First-principles data

crystal  case  method  remark  difference in gas-referenced transition-state energy between the covered and clean surfaces (covered − clean) [eV]
MoO₂Br₂* + B* → MoO₂Br* + BBr* on Mo(110) predosed to 23.2 B per nm²  periodic surface cell of 1.12 square nanometres  r2SCAN+rVV10//rev-vdW-DF2  the same calculation in rev-vdW-DF2 missed its lab check on clean surfaces' barriers  2.84
conversion of Ru(acac)2(CO)₂* to co-adsorbed Ru(acac)(CO)₂* and acac* on Ru(0001) covered beforehand with 5.0 H per nm²  1.59 nm² cell, acac: acetylacetonate  optB88-vdW//rev-vdW-DF2  the same calculation in rev-vdW-DF2 missed its lab check on clean surfaces' barriers; the search may have missed a lower arrangement of the layer; DFT didn't follow the whole path; the clean surface's value is doubtful  0.15